When a Sb_{Ga} center in ZnInGaO₄ (No. 160) (ordered structure, neutral charge state) is calculated with DFT (PBEsol) (remark: its small supercell probably lowers the symmetry), the separation between antimony and its 5th closest neighboring oxygen atom is 2.14 Å and the k_stretch(Sb–O) for the 5th nearest O is 5.0 eV/Å². When the breakup of free RhF(NH₂)⁺ into the NH₂⁺ fragment ion and its neutral partner RhF is calculated with ωB97M-V//ωB97X-D3(BJ) (remark: not checked against measurements; a ground state's spin is unsure), the dissociation energy at 0 K is 4.63 eV. We ran DFT (r2SCAN) on regular network Si-O bond near the interface of a-SiO₂ with an a-ZrO₂ overlayer (1.4 Å into the amorphous SiO2 from interface 1, total charge 0, reaction: Si-O + H2 → Si-H + H-O) (remark: one path at one site in one model; not checked against measurements) and found that its energy of the reaction-path starting point relative to the neutral site and H₂ at infinite separation is -0.01 eV and its apparent activation energy relative to the separated neutral site and gas-phase H₂ is 3.97 eV. When oxygen vacancy in amorphous indium–gallium–zinc oxide (In:Ga:Zn atomic ratio 1:2:1) (171-atom cell, configuration 1) is calculated with HSE06 (relaxed in HSE06) (remark: a learned potential made the glass; not checked against measurements; the RPA puts such levels lower in energy), the energy of the conduction band minimum relative to the (+2/0) transition level, between each charge state's most favourable site is -0.12 eV.